First-principles data

Crystal & System & Theory & Remark & Result \\
\hline
OH-terminated m-HfO2(001) (7.6 bridging OH nm⁻²) & Zn atom (in C2H5Zn; bonded to C, and to 3 O of the surface) of the adsorbed product of the step O-H* + ZnEt2 → O-ZnEt* + C2H6, coverage 0.95 per nm² & r2SCAN on r2SCAN+rVV10 geometries & the product may have lower forms & Bader atomic charge q(Zn) in the electronic ground state 1.04 e; Bader charge of Zn with the core hole (hole charge included) 1.62 e; number of electrons gained by the adsorbate on core-hole formation from Bader analysis, which overestimates the charge transfer 0.23 \\
ZnF2(110) with an extra ZnF2 formula unit & ligand transfer F* + SiHCl(CH3)2 → Cl* + SiHF(CH3)2, which hands Cl to the added Zn atom (originally bonded to 5 F), 1.65 nm² cell & transition-state theory on HSE06-D3(BJ)//r2SCAN+rVV10 & r2SCAN+rVV10 missed its lab check on barriers & log10 k_ads→TS (s⁻¹) at 150 °C, adsorbed state as reactant 6.5; log10 k_ads→TS (s⁻¹) at 250 °C, adsorbed state as reactant 7.7; log10 k_ads→TS (s⁻¹) at 350 °C, adsorbed state as reactant 8.5 \\